According to ωB97M-V with measured sublimation enthalpies and rev-vdW-DF2's formation energy of the solid, the reaction 2 NiCp2(g) + 13/4 [AlH(CH3)2]2(g) → Ni2Al3(s) + 7/2 Al(CH3)3(g) + 4 CpH(g) + 5/2 CH4(g) (remark: this method missed its lab check) has a reaction enthalpy at 298 K of -3.98 eV.
At the ωB97M(2) with measured sublimation enthalpies level, the reaction PtF6(g) + 3 CH3CH(CH3)OH(g) → Pt(s) + 3 CH3C(CH3)O(g) + 6 HF(g) (remark: the same calculation in ωB97M-V missed its lab check) shows a reaction enthalpy at 298 K of -8.94 eV.
At the ωB97M-V with measured sublimation enthalpies level, the reaction NiCp(NO)(g) + 5 H2O(g) → Ni(s) + 5 CO(g) + 15/2 H2(g) + NO(g) (remark: this method missed its lab check) shows a reaction enthalpy at 298 K of 5.05 eV.
At the ωB97M(2) with measured sublimation enthalpies and rev-vdW-DF2's formation energy of the solid level, the reaction 5 MoH2Cp2(g) + 3/2 Si2Cl6(g) + 29/2 H2(g) → Mo5Si3(s) + 5 CpH(g) + 25/2 C2H4(g) + 9 HCl(g) (remark: the same calculation in ωB97M-V missed its lab check) shows a reaction enthalpy at 298 K of 4.45 eV.
At the ωB97M-V with measured sublimation enthalpies level, the reaction 7/5 WO2Cl2(g) + 4/5 SiH(CH3)3(g) → W(s) + 2/5 WOCl3(g) + 4/5 SiCl2(g) + 12/5 CO(g) + 4 H2(g) (remark: this method missed its lab check) shows a reaction enthalpy at 298 K of 4.71 eV.
At the ωB97M(2) with measured sublimation enthalpies and rev-vdW-DF2's formation energy of the solid level, the reaction Co(acac)2(g) + 2 SiH3CH3(g) → CoSi2(s) + 8/5 CH2CCCCH2(g) + 4 CO(g) + 49/5 H2(g) (acac: acetylacetonate) (remark: the same calculation in ωB97M-V missed its lab check) shows a reaction enthalpy at 298 K of 10.66 eV.
At the ωB97M-V with measured sublimation enthalpies level, the reaction 1/2 [CoCl2]2(g) + SiH4(g) → Co(s) + SiCl2(g) + 2 H2(g) (remark: this method missed its lab check) shows a reaction enthalpy at 298 K of -0.42 eV.
According to ωB97M-V with measured sublimation enthalpies and rev-vdW-DF2's formation energy of the solid, the reaction 5 Ti(N(CH3)2)2Cl2(g) + 13 SiH3CH3(g) → Ti5Si3(s) + 10 CH3NCH2(g) + 10 SiH3Cl(g) + 3 H2(g) + 13 CH4(g) (remark: this method missed its lab check) has a reaction enthalpy at 298 K of 8.40 eV.
At the ωB97M-V with measured sublimation enthalpies level, the reaction Ir(acac)3(g) + 3/4 CH3OH(g) → Ir(s) + 3 Hacac(g) + 3/4 CO(g) (Hacac: acetylacetone (enol), acac: acetylacetonate) (remark: this method missed its lab check) shows a reaction enthalpy at 298 K of -0.30 eV.
According to ωB97M(2) with measured sublimation enthalpies, the reaction Mo(CH2CHCH2)Cp(CO)2(g) + 14/3 O3(g) → Mo(s) + 6 CO2(g) + 4 CO(g) + 5 H2(g) (remark: the same calculation in ωB97M-V missed its lab check) has a reaction enthalpy at 298 K of -35.38 eV.
At the ωB97M(2) with measured sublimation enthalpies and rev-vdW-DF2's formation energy of the solid level, the reaction Ni(iPr-amd)2(g) + Al(CH3)3(g) → NiAl(s) + 2 CH3CH(CH3)NC(CH3)NC(CH3)CH3(g) + 3/2 C2H4(g) + 5/2 H2(g) (iPr-amd: N,N'-diisopropylacetamidinate) (remark: the same calculation in ωB97M-V missed its lab check) shows a reaction enthalpy at 298 K of 1.15 eV.
According to CCSD(T) with measured sublimation enthalpies and rev-vdW-DF2's formation energy of the solid, the reaction TaBr5(g) + 9/2 SiH2Cl2(g) → TaSi2(s) + 5/2 SiBr2(g) + 9 HCl(g) has a reaction enthalpy at 298 K of 8.55 eV.